DFT results

Formula  Space group  System  Method  Remark  Result
Hf5Ge4  Pnma, no. 62  temperature: 1200  PET-MAD, by classical dynamics at 300 K  -  linear thermal expansion at 300 K in dynamics under a universal potential 8.8 10⁻⁶/K
Sc2GeTe4  C2/m, no. 12  -  r2SCAN meta-GGA  -  electronic permittivity by r2SCAN 14.78
(113) Cu7Au surface  P4/mmm, no. 123  -  r2SCAN+rVV10  -  work function 4.81 eV
Ge2SeS  P21/m  -  r2SCAN+rVV10  -  density 4.76 g/cm³; energy above competing phases 30 meV/atom; cohesive energy 3.72 eV/atom
Li2NiMnTi2O8  C2/m, no. 12  -  r2SCAN+U  -  volume 10.2 Å³/atom
LaSc3Se6  P21/m, no. 11  -  r2SCAN meta-GGA  -  volume 24.3 Å³/atom
(30-31) CaCu5-type ThNi5 surface  -  -  r2SCAN meta-GGA  -  surface energy 2.15 J/m2
Cu2InBSe4  I-4  -  r2SCAN meta-GGA  -  electrons' distance to the next band at their edge 1.23 eV; holes' least distance to the next band, among the states near their edge 0.00 eV; hole mass in the lightest direction 0.93 mₑ; hole mass in the heaviest direction 1.11 mₑ; distance from the holes' edge to the other spin's 0.00 eV; holes' distance to the next band at their edge 0.00 eV
Zr3Pd3Sb4  I-43d, no. 220  -  HSE06+D3  -  formation energy -0.95 eV/atom
MgHf5N6  C2/m, no. 12  -  r2SCAN meta-GGA  -  formation energy -1.87 eV/atom
Sc2In4O9  P-3c1, no. 165  -  r2SCAN+U  -  shear modulus 73 GPa; Young's modulus 192 GPa
(021) YPdSn2 surface  Cmcm, no. 63  -  r2SCAN meta-GGA  -  work function 3.32 eV
Zn3Ni36RhO40  P-1, no. 2  -  HSE06 hybrid DFT  the magnetic order is undecided  net magnetic moment 0.09 μB/atom
BaAuGa  P63/mmc, no. 194  -  DFT-LDA  -  volume 26.2 Å³/atom
chalcopyrite BeGeN2  -  -  an optimally tuned hybrid (PBE-based, with a spin-orbit correction)  -  computed excess of the least direct gap over the band gap, by the optimally tuned hybrid 0.06 eV
Re2B3  P63/mmc  -  r2SCAN meta-GGA  -  volume 9.7 Å³/atom
Pb2BiAsTe2  C2/c, no. 15  -  r2SCAN+rVV10  -  formation energy -0.27 eV/atom
LuIrGe  Pnma  -  r2SCAN meta-GGA  -  formation energy -1.01 eV/atom
Pd7AgAs2  I4/mmm, no. 139  hydrogen in an interstitial position (H_{i})  r2SCAN meta-GGA  -  binding energy of one added H atom -0.09 eV; volume that one added H atom takes up 2.9 Å³; change of the cell's net moment with one H atom added 0.00 μB
Pt9Ag17Al  R3m  -  r2SCAN meta-GGA  -  formation energy -0.09 eV/atom
NbV2C  Cmcm, no. 63  -  r2SCAN meta-GGA  -  shear modulus 154 GPa; Young's modulus 384 GPa
KYTe2  R-3m, no. 166  start: r²SCAN  G0W0 from r2SCAN  -  least direct gap by G0W0 from r2SCAN 3.66 eV; excess of the least direct gap over the band gap by G0W0 from r2SCAN 1.02 eV
Bi4As2Se3  P-3m1, no. 164  -  r2SCAN+rVV10  -  bulk modulus 39 GPa
(20-1) Ti2MoC2 surface  C2/m, no. 12  -  r2SCAN meta-GGA  -  work function 3.96 eV
Ag16Ga7Al8SbS32  P1, no. 1  no spin  r2SCANh  -  density 4.30 g/cm³
NaCa2GeO4F  P1, no. 1  -  HSE06 hybrid DFT  -  net magnetic moment 0.00 μB/atom
monoclinic BiMnO3  C2/c, no. 15  -  r2SCAN+rVV10  -  shear modulus 58 GPa; Young's modulus 153 GPa
(11-20) CdAlSbTe surface  R3m, no. 160  -  r2SCAN meta-GGA  -  adsorption energy of whole CH4 in r2SCAN -0.09 eV
Fe6Ga5  C2/m, no. 12  -  r2SCAN meta-GGA  -  density 7.84 g/cm³; energy above competing phases 11 meV/atom; cohesive energy 3.94 eV/atom; states at Fermi level 0.41 per eV per atom
Nb3Al3C  Fd-3m, no. 227  -  r2SCAN meta-GGA  -  net magnetic moment 0.00 μB/atom
Ba3(UO2)2(As2O7)(AsO4)2  C2/c, no. 15  -  r2SCAN+rVV10  -  formation energy -2.49 eV/atom
K3Ni2O4  Cmcm, no. 63  neutral oxygen vacancy (VO)  r2SCAN+U  -  change of the net moment by a vacancy 2 μB